## tetragonal Fe$_{5}$SiB$_{2}$ in I4/mcm, (001) face
r2SCAN results
work function: 4.7 eV